First-principles data

formula	case	method	mean C-C anchoring bond length, pre-kick [Å]	QTAIM charge of the kicked C atom prior to the kick [e]	average QTAIM charge of the C atoms directly bonded to it before the impulse [e]
(0001)-oriented graphite	recoil ejection of C from the surface, θ = 0° kick along the outward normal to the uppermost atom (C, 3 C-C bonds), 1.30 nm² cell, 0 K	r2SCAN	1.42	0.05	-0.05